Computed values

Ni(NO) adsorbed on the (010) surface of NiSi with mixed Ni/Si termination (lattice parameters b < a < c); rev-vdW-DF2; shortest bond from adsorbate Ni to surface Si: 2.20 Å; shortest bond from adsorbate Ni to surface Ni: 2.36 Å; shortest bond from adsorbate N to surface Si: 1.76 Å; shortest bond from adsorbate O to surface Si: 1.72 Å; Ni-N bond length within the adsorbate: 1.88 Å; N-O bond length within the adsorbate: 1.46 Å